First-principles data

| Formula | Symmetry | Case | Method | Closest rhenium–tellurium distance, charge state +1 [Å] | Magnitude of the Re displacement from its lattice site for defect charge +1 [Å] | Closest rhenium–tellurium distance, charge state 0 [Å] | Magnitude of the Re displacement from its lattice site for defect charge 0 [Å] |
|---|---|---|---|---|---|---|---|
| BiSbTe3 | P2/m | Re on Bi's site, an ordered alloy | DD-RSH-CAM | 2.74 | 0.30 | 2.70 | 0.27 |